Calculated properties

Formula	Symmetry	Method	Magnetic moment per atom [μ_B/atom]
Sc2TiFeRu4	I41/amd	DFT-r2SCAN	0.00